| Crystal | Symmetry | System | Functional | Result |
|---|---|---|---|---|
| iron nickel copper silicide (Fe3Ni2CuSi12) | P4/mmm | - | r2SCAN | magnetic moment per atom 0.00 Bohr magnetons per atom |
| manganese nickel silicide (Mn3Ni2Si) | Fd-3m | - | r2SCAN | formation energy per atom -0.41 eV per atom |
| chromium iron arsenide (CrFe3As3) | C2/m | - | r2SCAN+rVV10 | formation energy per atom -0.12 eV per atom |
| FeCuAlGe | F-43m | double counting: fixed, bands: pbesol, kelvin: 600 | PBEsol+DMFT at 600 K with a fixed double counting, paramagnetic | gap in the paramagnetic DMFT spectral function 0.0 eV; m*/m_band (DMFT) 2.07; linear specific-heat coefficient γ (DMFT, per f.u.) 16.8 mJ/(mol K²); maximum single-axis long-lived local moment of the paramagnetic phase from DMFT 0.86 μB; maximum DMFT instantaneous local moment √⟨m_z²⟩ 1.79 μB |